First-principles data

[r2SCAN meta-GGA] Ga vacancy with added 3 H near the interface of amorphous SiO2 on amorphous InGaZnO4 (model 2), in the amorphous InGaZnO4, 2.4 Å away from interface 1 (remark: one site in one model; the defect moves or rebonds away from this site; includes a wider rearrangement of the stack; not checked against measurements): energy released on binding 3 free H atoms at constant charge 0 = 13.32 eV, −ΔE for the capture of 3 free H atoms, EF at the CBM of a-InGaZnO4 = 11.60 eV